First-principles data

formula, symmetry, case, method, result
Ba2Mg4InGa3, P-4m2, -, DFT-LDA, density of states within about 0.4 eV of the Fermi level 0.643 states/eV per atom
HgSnSe, P3m1, "(11-20) surface, 6.2 Å thick", r²SCAN, surface energy 0.18 J/m²
Au3Al2, Pnma, "(100) surface, 17.9 Å thick", HSE, calculated band gap 0.00 eV
RuPS, P21/c, "tellurium substituting for sulfur (Te_S), sublattice concentration 1/12", GGA-PBEsol, substitution energy 1.79 eV